DFT results

MgMn6Sn3Ge3 (space group P-6m2) by r²SCAN (remark: doubtful) => ΔE_mix vs. P6/mmm MgMn6Sn6 and P6/mmm MgMn6Ge6 60.88 meV per atom